Calculations on H3 Na1 O3 Zr2 (R3m, #160) with r²SCAN+rVV10 yield a static dielectric constant of 19.
With r2SCAN meta-GGA, we obtain for Ca1 F1 O3 P1 (P2₁/m, #11) a static dielectric constant of 6.